{"compound": "reaction 3 AlH(CH3)2(g) + CoCl2(g) → CoAl(s) + 2 AlH(CH3)Cl(g) + 1/2 H2(g) + 4 CH3(g)", "method": "ωB97M(2) with measured sublimation enthalpies and rev-vdW-DF2's formation energy of the solid", "remark": "the same calculation in ωB97M-V missed its lab check", "ΔH_rxn(298 K) [eV]": 2.23}
{"compound": "F⁻-assisted hydrolysis of the Si–O bond in Si(OSiH3)F2-OSiH3 (SiO2 cluster model) in aqueous solution", "system": "1 M etchant, 3 more waters treated explicitly, associative channel", "method": "ωB97M-V/SMD//B3LYP-D4", "remark": "this method missed its lab check", "product complex (PC) electronic energy relative to infinitely separated reactants [kJ/mol]": -43.6}
{"compound": "gas-phase reaction NbCl5(thf) → NbCl5 + THF", "system": "thf: tetrahydrofuran", "method": "a collision-limit estimate on ωB97M(2)//PBE0-D3(BJ)", "remark": "not checked against measurements", "maximum possible log10 k∞ at 200 °C, k∞ in s⁻¹": 7.8, "maximum possible log10 k∞ at 300 °C, k∞ in s⁻¹": 9.7, "maximum possible log10 k∞ at 400 °C, k∞ in s⁻¹": 11.0}
{"compound": "bare NiSi(010), in the setting Pnma, whose b is the shortest axis", "system": "surface Si atom (bonded to 4 Ni and Si, and to Cl of the adsorbate; 0.1 Å above the adsorbate-free surface's top heavy atom) beside reacted SiCl4 (split into Cl3Si (on Ni and Si) and Cl (on Si)), coverage 0.89 per nm²", "method": "RPBE ΔSCF on r2SCAN+rVV10 geometries", "remark": "its lab check passed, but had no case like this; the thin slab distorts; the surface is metastable, as it has a lower form; other products may be lower", "Si 2p3/2 core-level binding energy relative to EF (calibrated against one experimental peak) [eV]": 99.89, "ΔEB(Si 2p3/2) relative to the substrate line [eV]": 0.22}
{"compound": "splitting of the silicon model compound SiH2(OH)-Si(SiH3)3 at the Si-Si bond by the HF2⁻ anion in water", "system": "1 M etchant, 3 more waters treated explicitly, associative channel", "method": "LC-ωPBE-D3(BJ)/SMD//B3LYP-D4", "remark": "this method missed its lab check", "G(product complex) − G(separated reactants) at 25 °C [kJ/mol]": -77.9}
{"compound": "hydrogen substituted on the oxygen site at the 180° domain wall on (010) in ferroelectric Pca2_1 HfO2", "system": "unflipped tetragonal distortion, zero polar-layer shift across the wall, q = +1, defect at x = 0.25, y = 0.75, z = 0.25 of the nonpolar parent cell, 3-fold O site, areal density 1/(53 Å²) on the wall", "method": "PBEsol on r2SCAN+rVV10 geometries", "remark": "not checked against measurements; uncorrected for its images' field, which can attract the wall", "defect–domain-wall binding energy (positive = attractive) [eV]": 0.041, "magnitude of ΔE between the domains on either side of the wall [eV]": 0.006}
{"compound": "amorphous Si36N22C28H54 (SiCN:H, [H] = 39 at.%)", "system": "one CO molecule, at rest in the lowest-energy site of one cell, centered 2.4 Å from the nearest atom of the pristine glass, shortest contact C–H 2.45 Å", "method": "r2SCAN+rVV10", "remark": "the glass is a bond-switching model; for the intact gas, which may also react with the glass", "net charge of the molecule from Bader analysis [e]": -0.04, "length of the intramolecular bond (r_intra) [Å]": 1.138, "maximum atomic displacement of the glass [Å]": 0.35, "glass strain energy [eV]": 0.03}
{"compound": "a-Si3N4 with an areal density of 4.3 per nm² for NH2 and 4.3 per nm² for NH", "system": "reaction N-H* + Ta(NtBu)(NMe2)3 → N-Ta(NHtBu)(NMe2)3* (Ta(NtBu)(NMe2)3 = (tert-butylimido)tris(dimethylamido)tantalum), cell footprint 1.16 nm², gas pressure set to 10 Pa", "method": "transition-state theory on r2SCAN+rVV10", "remark": "this method missed its lab check on sticking probabilities; crowded by its periodic images; its edge-sharing tetrahedra may be unusually reactive; one patch of a glass that a learned potential made; the slab has a lower form; with estimated vibrations", "log10 of the frequency factor for reaction of the adsorbed molecule in s⁻¹ at 250 °C": 11.2, "common logarithm of the forward reaction rate coefficient (per second, from the adsorbed state) at 250 °C": 5.4}